formula, case, method, remark, 0 K thermochemical limit for the reaction [eV]
the gas-phase dissociative ionization e⁻ + Hf(OtBu)4 → Hf(OtBu)3 + OtBu⁺ (rearranged) + 2 e⁻, -, PBE0-D3(BJ)//ωB97X-D3(BJ), not checked against measurements, 10.98
gas-phase dissociative ionization e⁻ + MoCpMe(CO) → MoMe(CO)⁺ + Cp + 2 e⁻, -, r2SCAN-D4//ωB97X-D3(BJ), not checked against measurements; a ground state's spin is unsure, 10.76
gas-phase dissociative electron attachment e⁻ + HfCpF2 → HfF2⁻ + Cp, -, ωB97M-V//ωB97X-D3(BJ), not checked against measurements, 3.45
the gas-phase ion-pair formation e⁻ + CH2Ph → Ph⁺ + CH2⁻ + e⁻, parent molecule: benzyl radical, B2GP-PLYP-D3(BJ)//ωB97X-D3(BJ), not checked against measurements; spin-contaminated, 12.74